DFT results

ScAuAg in P4/mmm, (110) surface, 9.9 Å film by HSE12s → density of states within about 0.2 eV of the Fermi level 0.501 states/eV per atom
tetragonal UBiTe(100) surface in #129, slab thickness = 6.5 Å by r2SCAN meta-GGA → density of states within about 0.2 eV of the Fermi level 0.769 states/eV per atom, spin polarisation near the Fermi level 54.99 %, largest spin moment on one atom 2.622 μB
IrIn3 in Cmcm, (010) surface, 9.6 Å film by r2SCAN+D3(BJ)-ATM → density of states within about 0.2 eV of the Fermi level 0.454 states/eV per atom
LaAg3Al in I4mm by HSEsol → density of states within about 0.2 eV of the Fermi level 0.629 states/eV per atom
hexagonal NbInS2 in #187 by optB86b-vdW → density of states within about 0.2 eV of the Fermi level 0.359 states/eV per atom, mean Fermi velocity 4.307 10⁵ m/s
tetragonal Ti4IrRh(101) surface in #123, slab thickness = 11.6 Å by MGGAC → density of states within about 0.2 eV of the Fermi level 0.720 states/eV per atom
trigonal NiAuIn2(11-20) surface in #164, slab thickness = 6.2 Å by AM05 (remark: doubtful) → density of states within about 0.2 eV of the Fermi level 0.508 states/eV per atom
monoclinic In8Sn3(100) surface in #12, slab thickness = 15.3 Å by HSE12 (remark: doubtful: the cells may differ in a second way, such as a distortion that only some of them made, so their differences needn't come from the stated change) → density of states within about 0.2 eV of the Fermi level 0.320 states/eV per atom